Simulation summary

## P adlayer on the mixed Al/Ni-terminated NiAl(110) surface, 0.94 nm² surface supercell
rev-vdW-DF2 results
surface work function at 8.5 adsorbates/nm²: 5.30 eV
mean net charge per adsorbate from Bader analysis, coverage 8.5 per nm²: -0.60 e
surface work function at 10.7 adsorbates/nm²: 5.16 eV
mean net charge per adsorbate from Bader analysis, coverage 10.7 per nm²: -0.52 e
surface work function at 12.8 adsorbates/nm²: 4.89 eV
mean net charge per adsorbate from Bader analysis, coverage 12.8 per nm²: -0.39 e

## clean W(110), 1.13 nm² surface unit cell
r2SCAN+rVV10 results
E_vac − EF: 4.99 eV